1. zinc-blende AlP (F-43m): HSE06 hybrid DFT assured valence-band density of states effective mass at the HSE06 level 1.58 mₑ